DFT results

SrRuIrSi2 [I-4m2]
functional: HSE06
density of electronic states g(E) within roughly 0.4 eV on either side of the Fermi level: 0.314 states/eV per atom

Co1 Mn3 [#194], molybdenum dopant on a manganese site (Mo(Mn)), on 1 of 18 sublattice sites
functional: mBEEF
density of electronic states g(E) within roughly 0.4 eV on either side of the Fermi level: 1.133 states/eV per atom

Ca4Cu [Cc], Li substituting for Cu, 1 in 6
functional: optB88-vdW
density of electronic states g(E) within roughly 0.4 eV on either side of the Fermi level: 0.967 states/eV per atom

P7 Ru12 Sc2 [#174], selenium dopant on a phosphorus site (Se(P)) (7-fold site), on 1 of 14 sublattice sites
functional: v2-sregTM
density of electronic states g(E) within roughly 0.4 eV on either side of the Fermi level: 0.479 states/eV per atom

P1 Ru2 Si1 Sr1 [#107]
functional: LDA
density of electronic states g(E) within roughly 0.4 eV on either side of the Fermi level: 0.443 states/eV per atom

Al2 C1 N2 Ti5 [#166], zirconium dopant on a titanium site (Zr(Ti)) (next to 6 N), on 1 of 20 sublattice sites
functional: r2SCAN
density of electronic states g(E) within roughly 0.4 eV on either side of the Fermi level: 0.428 states/eV per atom

Ta2 V1 [#123]
functional: r²SCAN+D3(BJ)-ATM
density of electronic states g(E) within roughly 0.4 eV on either side of the Fermi level: 1.408 states/eV per atom

Ca3 S8 Sc3 Zn1 [#166]
functional: MVS
density of electronic states g(E) within roughly 0.4 eV on either side of the Fermi level: 0.223 states/eV per atom